Within DFT (r2SCAN), Hf₂ZrPt₂ (space group P4/mbm, #127) is found to have an ε2^inter(3 eV) of 8.9 and an ε2^inter(5 eV) of 12. Ru₃Ga₂Ge (space group Cmmm, #65) was studied in DFT (r2SCAN), where its ε2^inter(3 eV) equals 13 and its ε2^inter(5 eV) equals 6.1. CrCo₇ (space group P6̄m2, #187) was studied in DFT (r2SCAN), where its ε2^inter(3 eV) equals 17 and its ε2^inter(5 eV) equals 5.5. ordered Mg₀.₅Zn₁.₅Au (space group Immm, #71) was studied in DFT (r2SCAN), where its ε2^inter(0.5 eV) equals 107, its ε2^inter(0.75 eV) equals 57, its ε2^inter(1 eV) equals 40, its ε2^inter(1.25 eV) equals 27, its ε2^inter(1.5 eV) equals 20 and its ε2^inter(2 eV) equals 21. BaCuBiAs (space group P4/nmm, #129) was studied in r²SCAN+rVV10, where its ε2^inter(3 eV) equals 8.9 and its ε2^inter(5 eV) equals 6.7. Ti₄TaIr₅ (space group P4/mmm, #123) was studied in DFT (r2SCAN), where its ε2^inter(3 eV) equals 24 and its ε2^inter(5 eV) equals 15. Within r²SCAN+rVV10, Sr6RhPt (space group Amm2) is found to have an ε2^inter(0.5 eV) of 49, an ε2^inter(0.75 eV) of 35, an ε2^inter(1 eV) of 25, an ε2^inter(1.25 eV) of 20, an ε2^inter(1.5 eV) of 16 and an ε2^inter(2 eV) of 10. CaSn₂As₂ (space group R3̄m, #166) was studied in r²SCAN+rVV10, where its ε2^inter(3 eV) equals 29 and its ε2^inter(5 eV) equals 7.2. NiAu₂Ga₂ (space group P2₁/m, #11) was studied in DFT (r2SCAN), where its ε2^inter(3 eV) equals 14 and its ε2^inter(5 eV) equals 5.8. MoPt (space group Amm2) was studied in DFT (r2SCAN), where its ε2^inter(0.5 eV) equals 86, its ε2^inter(0.75 eV) equals 76, its ε2^inter(1 eV) equals 56, its ε2^inter(1.25 eV) equals 51, its ε2^inter(1.5 eV) equals 46 and its ε2^inter(2 eV) equals 39. Y₂InC (space group P6₃/mmc, #194) was studied in DFT (r2SCAN), where its ε2^inter(0.5 eV) equals 15, its ε2^inter(0.75 eV) equals 18, its ε2^inter(1 eV) equals 25, its ε2^inter(1.25 eV) equals 17, its ε2^inter(1.5 eV) equals 16 and its ε2^inter(2 eV) equals 9.2. VCrB₄ (space group P6/mmm, #191) was studied in DFT (r2SCAN), where its ε2^inter(0.5 eV) equals 62, its ε2^inter(0.75 eV) equals 58, its ε2^inter(1 eV) equals 46, its ε2^inter(1.25 eV) equals 44, its ε2^inter(1.5 eV) equals 33 and its ε2^inter(2 eV) equals 21. CaCuAu4 (space group C2/m) was studied in DFT (r2SCAN), where its ε2^inter(0.5 eV) equals 71, its ε2^inter(0.75 eV) equals 52, its ε2^inter(1 eV) equals 42, its ε2^inter(1.25 eV) equals 30, its ε2^inter(1.5 eV) equals 23 and its ε2^inter(2 eV) equals 13. Ca₂MgAu₆ (space group P3̄m1, #164) was studied in DFT (r2SCAN), where its ε2^inter(0.5 eV) equals 77, its ε2^inter(0.75 eV) equals 40, its ε2^inter(1 eV) equals 32, its ε2^inter(1.25 eV) equals 22, its ε2^inter(1.5 eV) equals 17 and its ε2^inter(2 eV) equals 12. Ti₄Fe₇Ge₆ (space group Im3̄m, #229) was studied in DFT (r2SCAN), where its ε2^inter(0.5 eV) equals 63, its ε2^inter(0.75 eV) equals 51, its ε2^inter(1 eV) equals 38, its ε2^inter(1.25 eV) equals 32, its ε2^inter(1.5 eV) equals 25 and its ε2^inter(2 eV) equals 21. Within r²SCAN+U, Cu₃MgNi₄O₁₂ (space group Im3̄, #204) is found to have an ε2^inter(0.5 eV) of 22, an ε2^inter(0.75 eV) of 18, an ε2^inter(1 eV) of 18, an ε2^inter(1.25 eV) of 12, an ε2^inter(1.5 eV) of 10 and an ε2^inter(2 eV) of 7.6. Within DFT (r2SCAN), Sc₄RuGa₃ (space group P4/mmm, #123) is found to have an ε2^inter(3 eV) of 16 and an ε2^inter(5 eV) of 9.8. ZrCu₂Zn (space group F4̄3m, #216) was studied in DFT (r2SCAN), where its ε2^inter(0.5 eV) equals 30, its ε2^inter(0.75 eV) equals 36, its ε2^inter(1 eV) equals 31, its ε2^inter(1.25 eV) equals 25, its ε2^inter(1.5 eV) equals 20 and its ε2^inter(2 eV) equals 13. Ta₄W₃Ir (space group Pmmm, #47) was studied in DFT (r2SCAN), where its ε2^inter(0.5 eV) equals 69, its ε2^inter(0.75 eV) equals 46, its ε2^inter(1 eV) equals 43, its ε2^inter(1.25 eV) equals 41, its ε2^inter(1.5 eV) equals 36 and its ε2^inter(2 eV) equals 27. In₃O₃N (space group Ima2, #46) was studied in DFT (r2SCAN), where its ε2^inter(0.5 eV) equals 1.1, its ε2^inter(0.75 eV) equals 0.76, its ε2^inter(1 eV) equals 0.74, its ε2^inter(1.25 eV) equals 0.69, its ε2^inter(1.5 eV) equals 0.77 and its ε2^inter(2 eV) equals 0.90. Within DFT (r2SCAN), LaIr₂Al₃ (space group Cmcm, #63) is found to have an ε2^inter(3 eV) of 8.1 and an ε2^inter(5 eV) of 8.7. Within r²SCAN+rVV10, La₈P₃Se₅ (space group R3̄m, #166) is found to have an ε2^inter(3 eV) of 4.5 and an ε2^inter(5 eV) of 7.1. Within DFT (r2SCAN), Nb2PdS5 (space group C2/m) is found to have an ε2^inter(0.5 eV) of 14, an ε2^inter(0.75 eV) of 25, an ε2^inter(1 eV) of 13, an ε2^inter(1.25 eV) of 7.7, an ε2^inter(1.5 eV) of 6.2 and an ε2^inter(2 eV) of 5.9. Within DFT (r2SCAN), Rh2CuSi (space group P4/mmm) is found to have an ε2^inter(0.5 eV) of 28, an ε2^inter(0.75 eV) of 23, an ε2^inter(1 eV) of 23, an ε2^inter(1.25 eV) of 25, an ε2^inter(1.5 eV) of 22 and an ε2^inter(2 eV) of 18.